First-principles data

r²SCAN run on Al3PSb2 [Imm2], under biaxial strain of +1.5% in the (001) plane finished: frequency of the lowest Γ-point optical mode (negative values denote imaginary frequencies) = 74.10 cm⁻¹, directionally averaged lattice thermal conductivity κ_L at 300 K = 36.17 W/(m·K), direction-averaged lattice contribution to the thermal conductivity at 300 K with every element isotopically pure = 37.11 W/(m·K)
HSE06 run on w-boron nitride, sheared by +1.5% between the [11-20] and [1-100] axes finished: frequency of the lowest Γ-point optical mode (negative values denote imaginary frequencies) = 487.0 cm⁻¹
GGA-PBEsol run on AlZnNi3Ca [P2/m], uniaxial [100] strain of -0.5% finished: frequency of the lowest Γ-point optical mode (negative values denote imaginary frequencies) = 118.4 cm⁻¹
GGA-PBEsol run on φ-AgIn2 [I4/mcm], -4.5% biaxial strain in the (110) plane, other dimensions held finished: frequency of the lowest Γ-point optical mode (negative values denote imaginary frequencies) = 56.21 cm⁻¹
HSE06 run on ZnMg3Cd2Se6 [P1] finished: frequency of the lowest Γ-point optical mode (negative values denote imaginary frequencies) = 45.37 cm⁻¹
WC run on SnCdBa [P6_3mc] finished: frequency of the lowest Γ-point optical mode (negative values denote imaginary frequencies) = 58.75 cm⁻¹
HSE06 run on HgTe [P3221] finished: frequency of the lowest Γ-point optical mode (negative values denote imaginary frequencies) = 16.51 cm⁻¹
MACE-MPA-0 (machine-learned potential) run on AgLiZr [P4/nmm] finished: frequency of the lowest Γ-point optical mode (negative values denote imaginary frequencies) = 50.70 cm⁻¹
GGA-PBEsol run on AgSc3Mg2 [P4/mmm] finished: frequency of the lowest Γ-point optical mode (negative values denote imaginary frequencies) = 88.93 cm⁻¹, phonon resistivity ρ_ph perpendicular to c at T = 300 K = 37.25 micro-ohm cm, 300 K lattice-scattering resistivity along c = 41.01 micro-ohm cm, electron-phonon coupling strength λ = 0.367, electron MFP at 300 K = 3.685 nm
HSE06 run on Ba3Ca3Bi2SbH3 [R32], at 2 GPa finished: frequency of the lowest Γ-point optical mode (negative values denote imaginary frequencies) = 42.79 cm⁻¹
HSE06 run on B2 RhAl [Pm-3m], -2% biaxial strain in the (111) plane finished: frequency of the lowest Γ-point optical mode (negative values denote imaginary frequencies) = 266.3 cm⁻¹
GGA-PBEsol run on SiGe3 [R3m], under biaxial strain of -3% in the (0001) plane finished: frequency of the lowest Γ-point optical mode (negative values denote imaginary frequencies) = 52.54 cm⁻¹
r²SCAN run on zinc-blende CdTe [F-43m], +2.25% shear strain between [001] and [110] finished: frequency of the lowest Γ-point optical mode (negative values denote imaginary frequencies) = 135.4 cm⁻¹
PET-OMat-S (machine-learned potential) run on CaSrO2 [R-3m] finished: frequency of the lowest Γ-point optical mode (negative values denote imaginary frequencies) = 130.8 cm⁻¹, directionally averaged lattice thermal conductivity κ_L at 300 K = 6.724 W/(m·K), κ_ph(300 K) perpendicular to the c axis = 6.770 W/(m·K), c-axis lattice thermal conductivity at 300 K = 6.631 W/(m·K), direction-averaged lattice contribution to the thermal conductivity at 300 K with every element isotopically pure = 6.755 W/(m·K)
r²SCAN run on WMoTa10 [C2/m], under biaxial strain of -1.5% in the (001) plane finished: frequency of the lowest Γ-point optical mode (negative values denote imaginary frequencies) = 75.72 cm⁻¹
GGA-PBEsol run on ZnSeF [C2], under biaxial strain of +1.6% in the (001) plane finished: frequency of the lowest Γ-point optical mode (negative values denote imaginary frequencies) = 44.87 cm⁻¹